monocation [Co(C2H2N3)(H2O)5]⁺ in water solution, octahedral, quartet, ligand bound by 1 ring N; ligand, in any protonation state: 1,2,4-triazole | B3LYP-D4/C-PCM with no outer waters | d(Co–N_ring): 2.051 Å | shortest cobalt–water bond length: 2.137 Å | longest Co–water bond distance: 2.178 Å